DFT results

Formula & Space group & System & Method & Remark & Result \\
\hline
CuAgSc$_2$S$_4$ & I$\bar{4}$, #82 & superlattice with 1/1 periodicity & hybrid DFT (HSE06) & - & cell volume per atom 22.7 Å^3/atom \\
VFeNiPt & P4/mmm, #123 & superlattice with 1/1 periodicity & rMS-RPBEl & doubtful & net spin moment 0.21 μB/atom \\
Sc$_2$SnS & R$\bar{3}$m, #166 & - & SCAN+rVV10 & - & near-Fermi-level density of states (DOS, window half-width ≈ 0.4 eV) 0.542 states/eV per atom \\
LuScNi$_2$Al$_4$ & C2/m, #12 & superlattice with 2/2 periodicity & DFT (r2SCAN) & - & cell volume per atom 16.3 Å^3/atom \\
WSTe & - & sheet, two layers, turned 180°, S over W & DFT (LDA) & doubtful & electron affinity χ 3.29 eV \\
Mg$_2$Zn$_2$S$_2$SeTe & Pm, #6 & superlattice with 2/2 periodicity & PET-OMat-S (machine-learned potential) & - & shear modulus (VRH average) 20.50 GPa; polycrystalline Young's modulus (Hill) 54.18 GPa; Poisson's ratio from the Hill-averaged bulk and shear moduli 0.321; polycrystalline P-wave velocity 4.554 km s⁻¹; polycrystalline transverse sound velocity 2.337 km s⁻¹; Debye temperature (elastic) 266.9 K \\
SrCaAu$_2$Bi$_2$ & P3m1, #156 & superlattice with 2/2 periodicity & DFT (r2SCAN) & - & ρ$_{calc}$ 9.272 g/cm^3; mean nearest-neighbor separation 2.986 Å; a 4.828 Å; c lattice constant 16.67 Å; average distance from Ca to its 14 nearest neighbors 3.511 Å; average distance from Sr to its 14 nearest neighbors 3.664 Å \\
WB2 & R-3m & - & MVS & - & near-Fermi-level density of states (DOS, window half-width ≈ 0.4 eV) 0.265 states/eV per atom \\